Crystal  Symmetry  System  lab value  Functional  Computed smallest valence-to-conduction band gap at the same k-point [eV]
Mg5 Se2 Te3  No. 12  applied [100]–[010] shear of +3.38%  -  PBEsol  0.890
AlP  P63mc  on the lattice of AlAs  unstrained AlP (F-43m): smallest direct gap = 3.6 eV (298 K, at zone centre)  GW (G0W0 from PBE)  3.044